| Compound | Space group | Case | Method | Result |
|---|---|---|---|---|
| NaLi₂VS₂Se₂ | Cmm2 | - | vdW-DF2 | ΔE_mix vs. Cmm2 Li₃VS₂Se₂ and Cmm2 Na₃VS₂Se₂ -2.308 meV per atom |
| TeSe₂ | C2 | -1% uniaxial strain along [010] | HSE06+D3 | calculated minimum direct energy gap 1.782 eV; total energy per atom referenced to zero strain 0.143 meV per atom; axial stress under uniaxial loading (tensile positive) -0.132 GPa |